First-principles data

Li3VTe4 (P-43m)
functional: DFT-PBEsol
heat of formation: -0.54 eV atom⁻¹

Nb6Mn7 (R-3m)
functional: DFT-HSE06
mean density of states in a window of roughly ±0.4 eV centred on EF: 0.756 states/eV per atom